DFT results

crystal & system & functional & remark & Al-C bond length in the transition state (breaking bond) [Å] & magnitude of the imaginary vibrational wavenumber at the saddle point, slab kept rigid [1/cm] & net Bader charge of the adsorbate at the transition state [e] & ΔE_ZPE‡ for the forward reaction [eV] \\
\hline
reaction Al(CH3CH(CH2)CH3)(Me-amd)* → Al(Me-amd)* + CH3CH(CH2)CH3* on Al-terminated RuAl(100) & Me-amd: N,N'-dimethylacetamidinate & rev-vdW-DF2 & the barrier may be far too high, as the path may not begin at the reactant's lowest pose & 3.65 & 163 & -1.19 & -0.06 \\
fragmentation of adsorbed Al(C₂H₅)Cl into AlCl and C₂H₅ adspecies on Al-terminated Al₃Ti(110) & - & rev-vdW-DF2 & - & 2.59 & 65 & -0.86 & -0.02 \\
fragmentation of surface-bound AlCp(N(CH₃)₂)2 into Al(N(CH₃)₂)2 and cyclopentadienyl adsorbates on the aluminum/rhodium-terminated (110) facet of RhAl & - & rev-vdW-DF2 & an earlier saddle may be higher & 3.31 & 99 & -0.02 & -0.06 \\
breakdown of Al(CH₃)ClI already adsorbed on Al/Sc-terminated Al₃Sc(111) into AlClI* and CH₃* & - & rev-vdW-DF2 & - & 2.40 & 162 & -1.19 & -0.03 \\
fragmentation of adsorbed Al(C₂H₅)Cl₂ into AlCl₂ and C₂H₅ adspecies on Al-terminated Al₃Ta(110) & - & rev-vdW-DF2 & the saddle is mainly another motion than the bond's breaking & 3.35 & 30 & -1.14 & -0.01 \\
reaction Al(CH₃)₂BrCl* → Al(CH₃)BrCl* + CH₃* on Al-terminated γ-TiAl(110) & - & rev-vdW-DF2 & a lower path, on which other bonds change too, may exist & 3.65 & 28 & -0.79 & -0.01 \\
reaction AlH2(Cp)* → AlH2* + (Cp)* on Al-terminated θ-CuAl2(001) & - & rev-vdW-DF2 & - & 3.00 & 76 & -2.48 & -0.07 \\
elementary step *Al(CH₃CH(CH₂)CH₃)2Cl → *Al(CH₃CH(CH₂)CH₃)Cl + *CH₃CH(CH₂)CH₃ over the Al–Ir-terminated IrAl (110) facet & - & rev-vdW-DF2 & - & 2.78 & 107 & 0.05 & 0.03 \\